* orthorhombic NiPdZn10 (Imm2): mBEEF (remark: doubtful: it includes the strain energy of another functional's geometry) E_form -0.18 eV per atom
* tetragonal Co3NiPt4 (I4/mmm): PBEsol+DMFT largest screened d-shell local moment in the paramagnetic phase 1.285 Bohr magnetons, maximum equal-time d-shell moment 1.800 Bohr magnetons, quasiparticle mass enhancement factor m*/m_b 2.561
* tetragonal Mg2AuSn (P4/mmm), Ni atom occupying an Au lattice site, site fraction 1/8: r2SCAN+rVV10 ΔE_sub 1.12 eV
* tetragonal ordered ZrSe0.75S0.25 (I4mm): HSEsol (remark: doubtful: it includes the strain energy of another functional's geometry) mixing energy relative to ZrS and ZrSe in the P4/nmm structure 11.61 meV/atom
* orthorhombic Sr2Zn4Ga3Ge (C222), neutral Ge-on-Ga antisite defect (4-fold site), supercell of 30 atoms: r2SCAN meta-GGA average DOS within approximately ±0.4 eV of the Fermi level 0.325 states/eV per atom
* orthorhombic ordered ZnS0.5Se0.5 (Pmc2_1): r2SCAN meta-GGA length of lattice vector a 3.905 angstrom, lattice constant b 6.769 angstrom, lattice parameter c 12.79 angstrom
* rhombohedral InBi2Te4 (R-3m), neutral Te vacancy (3-fold site), vs. pure elements, 28 atoms/cell: rVV10 E_form 1.25 eV
* monoclinic SbAs2Se6 (C2/c): DFT (PBEsol) lowest optical-branch frequency at the BZ center (negative for an imaginary mode) 39.57 1/cm
* ScNi6P4 (P-6m2), neutral C interstitial, 33-atom cell: HSE12s average DOS within approximately ±0.4 eV of the Fermi level 0.265 states/eV per atom
* orthorhombic AlB2PAs2 (Imm2): DFT (PBEsol) Hill-averaged shear modulus G_H 82.63 GPa, aggregate Young's modulus Y (VRH) 200.3 GPa, VRH Poisson's ratio 0.212, polycrystalline longitudinal sound velocity 7.458 km s⁻¹, transverse wave speed c_T in a polycrystalline solid 4.507 km s⁻¹, Θ_D (elastic) 593.5 K
* Hf3Ti2Se9Te (P3m1), neutral Se vacancy (site 1 of 9), 45-atom cell, from the pure elements: r2SCAN+D3(BJ) E_form 4.12 eV
* tetragonal Ti4BTe2 (I4/m), neutral Ti-on-Te antisite defect, supercell of 28 atoms: HSE06 hybrid DFT average DOS within approximately ±0.4 eV of the Fermi level 0.593 states/eV per atom
* RaO (P63/mmc), (11-20) surface, 11.6 Å film: HSE06 hybrid DFT surface energy 0.46 J m⁻²
* Ni5Cu3In4 (P2/m): HSE06 hybrid DFT (remark: doubtful: it relaxed to a cell whose proportions differ from the given one's by over 8%) average DOS within approximately ±0.4 eV of the Fermi level 0.361 states/eV per atom
* orthorhombic VBiO3 (Pnma): PET-OMat-S (machine-learned potential) volume 12.5 Å3/atom
* Sc3Hf2N4 (C2/m), (001) surface, 20.2 Å film: DFT (PBEsol) average DOS within approximately ±0.2 eV of the Fermi level 0.415 states/eV per atom
* tetragonal Nb5In (P4/mmm): BEEF-vdW average DOS within approximately ±0.2 eV of the Fermi level 0.810 states/eV per atom
* rhombohedral ordered Mg0.5Zn0.5HfPt2(10-10) slab (R-3m), slab thickness = 6.5 Å: DFT-LDA (remark: doubtful: it includes the strain energy of another functional's geometry) surface energy 1.87 J m⁻²
* monoclinic GeSi8C (Cm), Al atom occupying a Ge lattice site, site fraction 1/4: GFN1-xTB (tight binding) calculated energy gap between occupied and unoccupied states 0.000 eV
* orthorhombic MgLa2Ir3Ge4 (C222), Ga atom occupying a Ge lattice site (site 1 of 3), site fraction 1/12: r2SCAN meta-GGA length of lattice vector a 6.098 angstrom, lattice constant b 6.104 angstrom, lattice parameter c 10.45 angstrom, mean distance between the dopant and its 4 nearest neighbours 2.522 angstrom, ΔV_atom/V_atom -0.055 %
* rhombohedral GaAl2BAs4 (R3m), neutral Al-on-As antisite defect (next to 1 Al and 3 B), supercell of 32 atoms: PBEsol+D3 (remark: doubtful: the moment doesn't fit the electron count, so bands are partly filled on this k-mesh) total spin moment m_s of the cell 1.479 Bohr magnetons, highest spin moment of any atom 0.102 Bohr magnetons
* monoclinic Al6AsP5 (Cm), S atom occupying a P lattice site (site 2 of 3), site fraction 1/15: DFT (PBEsol) (remark: doubtful) ΔE_sub 0.03 eV
* rhombohedral Mg4Pt2PdAg(11-20) slab (R-3m), slab thickness = 6.7 Å: DFT (PBEsol) work function 4.19 eV
* monoclinic HfZrCoSi2(010) slab (C2/m), slab thickness = 3.8 Å: r2SCAN+rVV10 work function 4.38 eV
* Au3SnSb2 (I4/mmm): HSE06 hybrid DFT calculated energy band gap 0.00 eV
* Mo2Co3RhCu2 (C222): DFT-LDA (remark: doubtful: it includes the strain energy of another functional's geometry) mixing energy relative to MoRh2Cu and MoCo2Cu in the I4/mmm structure 21.92 meV/atom
* tetragonal RuAl2(101) slab (I4/mmm), slab thickness = 8.8 Å: r2SCAN meta-GGA surface energy 2.48 J m⁻²
* L12 NbRh3, Pd atom occupying a Rh lattice site, 16.7% Pd doping: r2SCAN meta-GGA average DOS within approximately ±0.4 eV of the Fermi level 0.613 states/eV per atom
* tetragonal Ca2MgPd4Sb3 (P-4m2): r2SCAN+SOC average DOS within approximately ±0.4 eV of the Fermi level 0.445 states/eV per atom
* Sb4Te3 (R-3m), Hf substituting for Sb (6-fold site), 1 in 16: PET-OMat-S (machine-learned potential) ΔE_sub -1.35 eV
* YScSe2 (R3m): DFT (PBEsol) C13 67.51 GPa, C33 146.2 GPa, C44 69.68 GPa, VRH Poisson's ratio 0.260, polycrystalline longitudinal sound velocity 5.230 km s⁻¹, transverse wave speed c_T in a polycrystalline solid 2.979 km s⁻¹
* tetragonal La2Pt3GaSi4 (P-4m2), neutral Si vacancy (site 2 of 3), supercell of 30 atoms: r2SCAN meta-GGA mean radial displacement of the defect's first coordination shell (positive outward) 0.021 angstrom, maximum displacement of a host atom from its unrelaxed position 0.050 angstrom